Computed values

| Compound | Case | Method | Remark | Quadrupole coupling constant C_Q of ¹¹⁵In [MHz] | EFG asymmetry parameter η |
|---|---|---|---|---|---|
| low-density amorphous structure of InGaZnO4 at 5.53 grams per cubic centimetre | In atom (neighbours O at 2.07, 2.14, 2.32 and 2.52 Å; H at 1.69 Å; nearest metal Zn at 3.17 Å; 1.69 Å from the defect) at an O vacancy holding two H (charge 0; as two H on metals; the missing O was bonded to 2 In and 2 Zn; nearest metals In at 2.0 Å, Zn at 2.2 Å, In at 2.3 Å, Zn at 2.5 Å and Zn at 3.5 Å) | HSE06 on r2SCAN geometries | such values missed their lab check, which had only other elements; a learned potential made the glass | -641 | 0.49 |